rev-vdW-DF2//r2SCAN+rVV10 gives the reaction (O)2HfCl2* + H2O → (O)2HfCl(OH)* + HCl (co-reactant's ligand exchange; following O-H* + HfCl4 → O-HfCl3* + HCl and then O-H* + O-HfCl3* → (O)2HfCl2* + HCl; the grafted Hf is bonded to two O and one OH of the surface) on OH-terminated amorphous SiO2 (4.1 OH/nm²) (cell cross-section 1.45 nm² parallel to the surface) (remark: not checked against measurements; one patch of a glass that a learned potential made) an E_ads before reaction (negative = bound) of -1.04 eV, an overall reaction energy, from separated reactants to separated products of 0.31 eV, a reaction energy ΔE, separated reactants → separated products, at the most favorable site found of 0.23 eV, a reaction energy to the adsorbed product state, referenced to the separated reactants, before desorption of -0.19 eV and a product desorption energy of 0.50 eV.

scalar-relativistic r2SCAN predicts that an isolated neutral Si–Cu atom pair (for the lowest state found, signed by the polarity of the copper end) has a dipole moment at a separation of 1.8 Å of 1.30 D and a dipole moment at a separation of 2 Å of 1.37 D.

r2SCAN+rVV10 gives the reaction Ti(NMe2)4 → C8H23N4Ti* + H* (by C-H scission; Ti(NMe2)4 = tetrakis(dimethylamido)titanium) on clean (111) surface of copper (cell footprint 0.88 nm²) (remark: crowded by its periodic images) a C–H separation at the saddle point for the bond that breaks of 1.76 angstrom, a lower limit on the imaginary-mode wavenumber at the TS of 746 cm^-1 and a zero-point correction to the TS energy referenced to the separated reactants of -0.14 eV.

harmonic transition-state theory on r2SCAN+rVV10//rev-vdW-DF2 gives the elementary step cyclo[C(CH2CH3)(O)CCCHCH]* + O* -> cyclo[C(CH2CH3)(O)CCCCH]* + OH* on the Ru(10-15) surface (remark: the same calculation in rev-vdW-DF2 missed its lab check on barriers) a log10 of the forward rate constant in site⁻¹ s⁻¹ at 200 °C and unit coverages of -5.2, a log10 of the forward rate constant in site⁻¹ s⁻¹ at 300 °C and unit coverages of -1.9, a log10 of the forward rate constant in site⁻¹ s⁻¹ at 400 °C and unit coverages of 0.4 and a log10 of the site-normalized backward rate constant in s⁻¹ at unit coverages, 300 °C of 1.0.